Calculated properties

Mg2NF (I4_1/amd) | r2SCAN shifted to the HSE06 gap | onset of direct absorption at 1 per μm 3.72 eV | calculated onset above band gap 0.12 eV | onset of direct absorption at 10 per μm 4.68 eV | direct absorption at 589 nm 0.00 per μm | efficiency of an ideal solar cell 0.5 μm thick by direct absorption 0.5 %